Computed values

r2SCAN+rVV10 gives GaIn3O6 (R3, #146) (remark: doubtful: it includes the strain energy of another functional's geometry) a heat of formation of -1.96 eV per atom.
DFT-PBEsol gives LaCoPtSi2 (I-4m2) a heat of formation of -0.93 eV per atom.
PET-OMat-S (machine-learned potential) predicts that lithium gallium ditelluride (LiGaTe2) (R3m, #160) has a heat of formation of -0.56 eV per atom.
In the lab, ZnS (zincblende, F-43m) shows a formation enthalpy of -206 kJ/mol (298.15 K). PET-OMat-S+D3(BJ) (machine-learned potential) predicts that 10H-zinc monosulfide (started as P63mc (form 1)) has a heat of formation of -0.87 eV per atom.
DFT-r2SCAN gives AlAs2Ga2P (P3m1, #156) a heat of formation of -0.54 eV per atom.
r2SCAN+rVV10 gives S4SnTa (P2/m, #10) (remark: doubtful: it includes the strain energy of another functional's geometry) a heat of formation of -0.87 eV per atom.
Measurements on LaTe (Fm-3m) find a formation enthalpy of -279.2 kJ/mol (298 K, Knudsen effusion mass spectrometry). rSCAN gives rock-salt LaTe (Fm-3m) (remark: doubtful: it includes the strain energy of another functional's geometry) a heat of formation of -1.80 eV per atom.
PET-MAD-S 1.6 (machine-learned potential) predicts that ScInN2 (P4/mmm) has a heat of formation of -1.05 eV per atom.